Computed values

Q: What does DFT-LDA give for monoclinic Ba4C4BrCl in C2, no. 5 (remark: doubtful: it includes the strain energy of another functional's geometry)?
A: The energy of mixing from Ba2C2Br and Ba2C2Cl in the C2/c structure is 2.156 meV/atom.